crystal  symmetry  case  method  calculated bandgap energy [eV]  experiment
AuSn  Fddd  -  DFT-PBEsol  0.00  AuSn (B8_1, P63/mmc): band gap = 0 eV (a metal, no gap)
Ge2SSeTe2  P3m1  -  HISS  0.00  -
Hf₂Mn₃Ga  R3̄m  under biaxial strain of -0.5% in the (0001) plane  DFT-HSE06  0.00  -
WTaGe₂Si₂  Amm2  -  DFT-r2SCAN  0.00  -